First-principles data

La6AuAl2 [P-62m], Au-197 Moessbauer spectrometry / r²SCAN / gold quadrupole splitting Δ: 3.20 mm/s / principal component of the electric field gradient at the gold site: 30.1 ×10²¹ V/m² / η_Q(Au): 0.03
Tl6MoBr12 [P-1] / r²SCAN+rVV10 / principal component of the electric field gradient at the molybdenum site: 8.34 ×10²¹ V/m² / η_Q(Mo): 0.74 / absolute value of the nuclear quadrupole coupling constant of molybdenum: 4.44 MHz / highest-frequency Mo NQR line: 1.23 MHz
Y6RhS4 [Cmcm] / r²SCAN / elastic anisotropy (universal index): 0.30
V6AuSn [Amm2] / r²SCAN / principal component of the electric field gradient at the gold site: -1.55 ×10²¹ V/m² / η_Q(Au): 0.05 / absolute value of the nuclear quadrupole coupling constant of gold: 20.5 MHz / highest-frequency Au NQR line: 10.3 MHz
Ta(PO4)2 [Pnma] / r²SCAN shifted to the HSE06 gap / direct absorption coefficient at 589 nm: 5.3 per μm
Cu2MgSiS4 [Pmn2_1] / GW (G₀W₀@r²SCAN) / theoretical lowest direct bandgap: 3.23 eV / theoretical E_g (with SOC): 3.22 eV / theoretical lowest direct bandgap including spin-orbit interaction: 3.22 eV [experimental value: band gap 3.2 eV (orthorhombic)]
Mg3Ir3Si8 [F-43m] / r²SCAN / principal component of the electric field gradient at the iridium site: 5.69 ×10²¹ V/m² / η_Q(Ir): 0.79 / absolute value of the nuclear quadrupole coupling constant of iridium: 112 MHz / highest-frequency Ir NQR line: 61.7 MHz
Cr2Co5Ir [Amm2], 193Ir Mössbauer spectrum / r²SCAN / iridium quadrupole splitting Δ: 1.81 mm/s / principal component of the electric field gradient at the iridium site: 11.7 ×10²¹ V/m² / η_Q(Ir): 0.11
6-manganese tetraphosphide / r²SCAN+SOC (remark: The undoped crystal's own electrons and holes change the coefficient by 10 μV/K or more up to 10¹⁸ per cm³ at 600 K and up to 10¹⁹ at 900 K, and the second set's often at heavier doping and lower temperature too. Those values hang on the gap, and on giving electrons and holes the same relaxation time. r2SCAN usually makes a gap too narrow) / intrinsic carrier density at 300 K: 1.8e+14 per cm³
CaAgCrCl6 [P-31c] / r²SCAN+SOC / local orbital moment on Cr for spin quantisation along the c axis: -0.019 Bohr magnetons / orbital magnetic moment of chromium with spins along [1 −1 0]: -0.018 Bohr magnetons
Ca2CoRuO6 [P-1] / r²SCAN+U / mean Bader basin volume V_Bader of Ca: 11.5 Å^3 / mean Bader basin volume V_Bader of Co: 7.4 Å^3 / mean Bader basin volume V_Bader of Ru: 9.6 Å^3 / mean Bader basin volume V_Bader of O: 12.1 Å^3
AuSO4 [P-1], at 300 K / r²SCAN+rVV10 / median v_g of heat-carrying phonons along the κ_max direction: 1.5 km/s / median phonon lifetime (heat-carrying modes, κ_max direction): 7.1 ps